Simulation summary

| Compound | Space group | Case | Functional | Result |
|---|---|---|---|---|
| InBr3 | Fddd | temperature: 300 | Boltzmann equation in r2SCAN | BTE-calculated mean phonon thermal conductivity κph at 300 K using the r²SCAN functional 1.04 W/mK; κ_lat along the lowest-conductivity axis (T = 300 K, BTE, r²SCAN) 0.69 W/mK; κL anisotropy (max/min) at 300 K from the r²SCAN phonon BTE 1.87; mode-averaged phonon linewidth normalized by frequency at 300 K with the r2SCAN meta-GGA 3.2 %; wave-like tunneling fraction of the lattice thermal conductivity at 300 K calculated with r2SCAN 17 % |
| barium mercury germanide (Ba2HgGe) | No. 225 | - | HSE06 | theoretical bandgap 0.00 eV |
| CuSiB6 | P21/c | no spin | HSE06 | mean atomic volume 8.9 Å3/atom |
| YSb3Se6 | No. 11 | - | r2SCAN | net spin moment 0.00 μB per atom |
| Cu2HgSiTe3S | No. 8 | - | r2SCAN+rVV10 | modulus of rigidity 24 GPa; Young's modulus E 64 GPa |
| calcium neodymium telluride (CaNd3Te4) | No. 139 | - | r2SCAN | lowest plasma energy ħω_p over all polarisations 2.44 eV; ratio of the second-largest to the largest principal plasma energy 1; planar-surface αs 50 %; luminous transmittance in daylight (200 nm film) 9 %; localized surface plasmon resonance quality factor −ε1/ε2 at 555 nm 0.00; R at 555 nm 9 % |
| potassium indium antimonide (KIn2Sb2) | No. 166 | spin-orbit: if heavy | the Boltzmann equation for a metal (on r2SCAN's electron-phonon coupling, with PBEsol's spin-orbit correction) | ρph(300 K) from r2SCAN with any SOC correction 102.20 μΩ cm; phonon-limited resistivity along the most conductive direction at 300 K 74.91 μΩ cm; ρ_max/ρ_min over crystal directions 5.03; r2SCAN electron mean free path at 300 K, including any spin-orbit correction 5.7 nm; Drude momentum relaxation time of electrons at 300 K in r2SCAN, with any spin-orbit coupling correction included 12.5 fs; ρ(300 K) for 8 nm × 8 nm wire (r2SCAN, SOC-corrected where applicable) 114.7 μΩ cm |
| LiAl2PS2 | No. 119 | (001) surface plane | r2SCAN | surface energy σ 0.55 J m⁻² |
| CsGe2I6 | No. 225 | - | r2SCAN | bandwidth of hyperbolic dispersion 0.00 eV; CIELAB chroma C*ab 10; color coordinate L* 70; color coordinate a* -9; b* value 3; lowest plasma energy ħω_p over all polarisations 2.32 eV |
| calcium magnesium telluride (Ca2MgTe3) | No. 10 | - | G0W0 with spin-orbit coupling | theoretical bandgap 3.20 eV |
| LiLaAlSbO6 | P312 | - | r2SCAN | modulus of rigidity 68 GPa; Young's modulus E 180 GPa |
| Ag2F (silver subfluoride) | No. 166 | spin-orbit: if heavy | phonons alone in r2SCAN, at 300 K | ρph(300 K) from r2SCAN with any SOC correction 12.06 μΩ cm; r2SCAN electron mean free path at 300 K, including any spin-orbit correction 20.4 nm |